{"compound": "Sr-Ca-Pt-Al compound SrCaPtAl", "space_group": "R3m, No. 160", "system": "Au(Pt) defect, 7.69% Au substitution", "method": "WC", "near-Fermi-level density of states (DOS, window half-width ≈ 0.4 eV) [states/eV per atom]": 0.764}
{"compound": "ordered In₁.₅Al₂.₅N₃P", "space_group": "P3m1, No. 156", "system": "Inᵢ[0] defect, cell size N_atoms = 64", "method": "vdW-DF2", "near-Fermi-level density of states (DOS, window half-width ≈ 0.4 eV) [states/eV per atom]": 0.056}
{"compound": "Sn₃TaS₂Se₆", "space_group": "P3m1, No. 156", "system": "V(Ta)[0] defect, cell size N_atoms = 48", "method": "r2SCAN+D3(BJ)", "near-Fermi-level density of states (DOS, window half-width ≈ 0.4 eV) [states/eV per atom]": 0.204}
{"compound": "Fe-Cu-Al compound Fe₂CuAl₃", "space_group": "P4/mmm, No. 123", "method": "v2-sregTM", "near-Fermi-level density of states (DOS, window half-width ≈ 0.4 eV) [states/eV per atom]": 0.825, "maximum site-projected spin moment [μ_B]": 0.026}
{"compound": "lithium strontium ruthenium oxide (LiSr₂RuO₆)", "space_group": "Fm-3m, No. 225", "system": "V(Sr)[0] defect, cell size N_atoms = 40", "method": "LDA", "near-Fermi-level density of states (DOS, window half-width ≈ 0.4 eV) [states/eV per atom]": 0.417}
{"compound": "Zr₃GeN₂", "space_group": "P6₃/mmc, No. 194", "system": "V(Ge)[0] defect, cell size N_atoms = 36", "method": "r2SCAN+SOC", "near-Fermi-level density of states (DOS, window half-width ≈ 0.4 eV) [states/eV per atom]": 0.376}
{"compound": "hafnium gallium carbide (Hf₂GaC)", "space_group": "R3m, No. 160", "system": "V(Hf)[0] defect (site 2 of 2), cell size N_atoms = 28", "method": "r²SCAN", "near-Fermi-level density of states (DOS, window half-width ≈ 0.4 eV) [states/eV per atom]": 0.398}
{"compound": "Sc6PAs5", "space_group": "C2/m", "method": "GGA-PBEsol", "near-Fermi-level density of states (DOS, window half-width ≈ 0.4 eV) [states/eV per atom]": 0.153, "Hill shear modulus [GPa]": 58.22, "E_VRH [GPa]": 144.9, "Poisson's ratio (Voigt–Reuss–Hill average)": 0.244, "isotropic aggregate V_P [km/s]": 5.994, "polycrystalline transverse sound velocity [km/s]": 3.486}